| compound | case | functional | density [g/cm³] | effective polar phonon frequency (perpendicular to c) [cm-1] | effective polar phonon frequency (along c) [cm-1] |
|---|---|---|---|---|---|
| O-substituted wurtzite Al0.83Sc0.17N (anion-site fraction 6.25%) with compensating cation vacancies (cation-site fraction 2.08%) | zero external stress, random alloy modelled by one Al39Sc8N45O3 SQS | r2SCAN+rVV10 | 3.314 | 640 | 500 |